BaZn2InSn [P4/nmm], (100) surface, 7.0 Å film / r2SCAN+SOC / E_vac − EF 3.5 eV